Simulation summary

cubic Mg7In (Fm-3m, #225) by DFT (r2SCAN) => ΔH_f -0.04 eV atom⁻¹
orthorhombic PdAu2Ga (Fmmm, #69) by PET-OMat-S (machine-learned potential) => ΔH_f -0.29 eV atom⁻¹
tetragonal MnCoSe2 (P-4m2, #115) by SCAN+rVV10 (remark: doubtful) => ΔH_f -0.34 eV atom⁻¹
BeMg4S4Te (R3m) by DFT (r2SCAN) => ΔH_f -1.32 eV atom⁻¹